{"compound": "MgBiSe2Br", "space_group": "C2/m", "method": "DFT-r2SCAN", "electron effective mass m* [m₀]": 0.33}